Calculated properties

crystal & symmetry & system & method & net moment [μB per atom] \\
\hline
InCrS3 & Cmc21 & sheet, 1 layer & MS1 & 0.60 \\